Simulation summary

| Formula | Space group | Functional | Result | measured |
|---|---|---|---|---|
| CoFe(PO4)2 | P21/m | r2SCAN+U | electron density of states mass 10 m_e; effective density of conduction states at 300 K 8e+20 per cm³; distance to the next conduction band of its spin 0.00 eV; hole mass 7.4 m_e; hole density of states mass 6.0 m_e; effective density of valence states at 300 K 3.7e+20 per cm³ | - |
| CsPuF3 | C2/m | r2SCAN | electron density of states mass 11 m_e; effective density of conduction states at 300 K 9.6e+20 per cm³; distance to the next conduction band of its spin 0.00 eV; hole mass 6.6 m_e; hole density of states mass 8.7 m_e; effective density of valence states at 300 K 6.4e+20 per cm³ | - |
| Cs5AtCl4 | I4/m | r2SCAN+rVV10 | electron density of states mass 0.39 m_e; effective density of conduction states at 300 K 6e+18 per cm³; distance to the next conduction band 0.99 eV; hole mass 1.1 m_e; hole density of states mass 5.9 m_e; effective density of valence states at 300 K 3.6e+20 per cm³ | - |
| Cs2Ge3Cl8 | C2/m | r2SCAN+rVV10 | electron density of states mass 3.8 m_e; effective density of conduction states at 300 K 1.9e+20 per cm³; distance to the next conduction band 0.32 eV; hole mass 5.4 m_e; hole density of states mass 9.0 m_e; effective density of valence states at 300 K 6.7e+20 per cm³ | - |
| C9H14O6 | P21 | r2SCAN+rVV10 | electron density of states mass 19 m_e; effective density of conduction states at 300 K 2.1e+21 per cm³; distance to the next conduction band 0.07 eV; hole mass 9.5 m_e; hole density of states mass 7.3 m_e; effective density of valence states at 300 K 4.9e+20 per cm³ | - |
| ZnS | P63mc | r2SCAN | electron density of states mass 0.20 m_e; effective density of conduction states at 300 K 2.2e+18 per cm³; distance to the next conduction band 0.00 eV; hole mass 1.3 m_e; hole density of states mass 2.0 m_e; effective density of valence states at 300 K 7.2e+19 per cm³ | ZnS (phase not stated): hole mass 0.58 m_e (300 K, zincblende and wurtzite not distinguished) |
| LaCrUO6 | P-31c | r2SCAN+U | electron density of states mass 22 m_e; effective density of conduction states at 300 K 2.6e+21 per cm³; distance to the next conduction band of its spin 0.02 eV; hole mass 5.4 m_e; hole density of states mass 8.6 m_e; effective density of valence states at 300 K 6.3e+20 per cm³ | - |
| ThAg2P2 | P-3m1 | r2SCAN | electron density of states mass 4.2 m_e; effective density of conduction states at 300 K 2.2e+20 per cm³; distance to the next conduction band 0.62 eV; hole mass 0.53 m_e; hole density of states mass 1.1 m_e; effective density of valence states at 300 K 3e+19 per cm³ | - |
| C12H8N2O6U | Cc | r2SCAN+rVV10 | electron density of states mass 32 m_e; effective density of conduction states at 300 K 4.6e+21 per cm³; distance to the next conduction band 0.00 eV; hole density of states mass 25 m_e; effective density of valence states at 300 K 3.1e+21 per cm³; distance to the next valence band 0.00 eV | - |
| KGeAsSe3 | P21/m | r2SCAN+rVV10 | electron density of states mass 1.3 m_e; effective density of conduction states at 300 K 3.7e+19 per cm³; distance to the next conduction band 0.29 eV; hole mass 0.56 m_e; hole density of states mass 2.3 m_e; effective density of valence states at 300 K 8.7e+19 per cm³ | - |
| RbFeInCl6 | C2 | r2SCAN+U+rVV10 | electron density of states mass 5.0 m_e; effective density of conduction states at 300 K 2.8e+20 per cm³; distance to the next conduction band of its spin 0.24 eV; distance to the conduction bottom of the other spin 0.13 eV; hole mass 13 m_e; hole density of states mass 10 m_e | - |
| Y2TiS5 | Pnma | r2SCAN | electron density of states mass 5.4 m_e; effective density of conduction states at 300 K 3.2e+20 per cm³; distance to the next conduction band 0.00 eV; hole mass 0.62 m_e; hole density of states mass 0.60 m_e; effective density of valence states at 300 K 1.2e+19 per cm³ | - |
| RbIn(CO3)2 | R-3 | r2SCAN | electron density of states mass 1.4 m_e; effective density of conduction states at 300 K 4.3e+19 per cm³; distance to the next conduction band 1.35 eV; hole mass 6.1 m_e; hole density of states mass 15 m_e; effective density of valence states at 300 K 1.4e+21 per cm³ | - |
| AgInSe2 | R-3m | HSE06+SOC | electron density of states mass 0.87 m_e; effective density of conduction states at 300 K 2e+19 per cm³; hole mass 0.40 m_e; hole mass in the lightest direction 0.28 m_e; hole mass in the heaviest direction 0.52 m_e; hole density of states mass 3.8 m_e | - |
| sodium hydrogen selenate | P21/c | r2SCAN | electron density of states mass 0.63 m_e; effective density of conduction states at 300 K 1.3e+19 per cm³; distance to the next conduction band 1.05 eV; hole mass 13 m_e; hole density of states mass 15 m_e; effective density of valence states at 300 K 1.5e+21 per cm³ | - |
| Ce2(C3H2O6)3·6H2O | R32 | r2SCAN+rVV10 | electron density of states mass 29 m_e; effective density of conduction states at 300 K 3.9e+21 per cm³; distance to the next conduction band of its spin 0.03 eV; hole density of states mass 26 m_e; effective density of valence states at 300 K 3.4e+21 per cm³; distance to the next valence band of its spin 2.89 eV | - |